Compound; Symmetry; Case; Functional; Remark; Surface energy [J m-2]
Y3Ir; Pnma; (010) surface, 9.2 Å film; optPBE-vdW; doubtful: it includes the strain energy of another functional's geometry; 1.05
tetragonal copper manganese telluride Cu4MnTe4; I-42m, #121; (001) facet, thickness t = 5.9 Å; BEEF-vdW; doubtful: it includes the strain energy of another functional's geometry; 0.40
monoclinic intermetallic MgCu5; C2/m, #12; (100) facet, thickness t = 15.5 Å; DFT (r2SCAN); -; 1.75
hexagonal intermetallic LaPdCd; P-62m, #189; (10-10) facet, thickness t = 6.6 Å; r²SCAN+D3(BJ)-ATM+SOC; -; 1.29
Ti3MoCo2Si3; Amm2; (010) surface, 5.4 Å film; optPBE-vdW; doubtful: it includes the strain energy of another functional's geometry; 2.62
rhombohedral palladium telluride Pd3Te2; R32, #155; (0001) facet, thickness t = 10.6 Å; r²SCAN+rVV10; -; 1.28
tetragonal hafnium titanium germanide HfTiGe; I4/mmm, #139; (001) facet, thickness t = 7.4 Å; DFT (LDA); doubtful: it includes the strain energy of another functional's geometry; 1.99
tetragonal intermetallic CoNi2Ga3; P4/mmm, #123; (101) facet, thickness t = 10.7 Å; DFT-PBEsol; -; 1.91
tetragonal intermetallic Ta3Nb4Mn; P4/mmm, #123; (110) facet, thickness t = 6.8 Å; SevenNet-0 (machine-learned potential); -; 2.39
Li3TaO4; C2/m; (010) surface, 7.6 Å film; DFT-PBEsol; -; 1.59
tetragonal intermetallic Ti3Ir2Pt; P4/mmm, #123; (110) facet, thickness t = 8.1 Å; r²SCAN+SOC; doubtful: it includes the strain energy of another functional's geometry; 2.29
rhombohedral intermetallic SrCuBi; R3m, #160; (11-20) facet, thickness t = 6.9 Å; r²SCAN+SOC; doubtful: it includes the strain energy of another functional's geometry; 0.71